{"formula": "a shorted capacitor of polar (Pca21) Hf0.5Zr0.5O2 (001) between Si-ended WSi2(001) electrodes", "case": "8 cation planes thick, ordered alloy, tetragonal WSi2 strained to fit the film, abrupt single-domain model, polarization counted from cubic fluorite, polarized from bottom to top, with one O moved from the film's outermost layer into the electrode at the bottom interface, one per 53 Å², neutral cell", "xc": "PBEsol on r2SCAN+rVV10 geometries", "remark": "not checked against measurements; an unfinished lab check has two electrodes in the wrong order", "energy to move that O into the electrode [eV]": 3.47}
{"formula": "MFM capacitor at V = 0 (film: Pca21 Hf0.5Zr0.5O2 (001), both electrodes: IrO2 (100) with O termination)", "case": "8 cation planes thick, ordered alloy, rutile IrO2 strained to fit the film, abrupt single-domain model, polarization counted from cubic fluorite, polarized from bottom to top, with one O moved from the film's outermost layer into the electrode at the top interface, one per 79 Å², neutral cell", "xc": "RPBE on r2SCAN+rVV10 geometries", "remark": "not checked against measurements; an electrode reconstructed; an unfinished lab check has two electrodes in the wrong order; the film became distorted at an interface", "energy to move that O into the electrode [eV]": 4.72}
{"formula": "ferroelectric Pca2_1 Hf0.5Zr0.5O2(001) film sandwiched between Mo(110) electrodes under short-circuit conditions", "case": "8 cation planes thick, ordered alloy, bcc Mo strained to fit the film, abrupt single-domain model, polarization counted from cubic fluorite, polarized from bottom to top, with one O moved from the film's outermost layer into the electrode at the bottom interface, one per 79 Å², neutral cell", "xc": "PBEsol on r2SCAN+rVV10 geometries", "remark": "not checked against measurements; the moved atom left the layer that it was put in; an unfinished lab check has two electrodes in the wrong order", "energy to move that O into the electrode [eV]": 2.22}
{"formula": "MFM capacitor at V = 0 (film: Pca21 Hf0.5Zr0.5O2 (001), both electrodes: RuO2 (100) with O termination)", "case": "8 cation planes thick, ordered alloy, rutile RuO2 strained to fit the film, abrupt single-domain model, polarization counted from cubic fluorite, polarized from bottom to top, with one O moved from the film's outermost layer into the electrode at the bottom interface, one per 79 Å², neutral cell", "xc": "PBEsol with a finer k-mesh on r2SCAN+rVV10 geometries", "remark": "not checked against measurements; includes a change in the film far from the defect; an unfinished lab check has two electrodes in the wrong order; the film became distorted at an interface", "energy to move that O into the electrode [eV]": 3.76}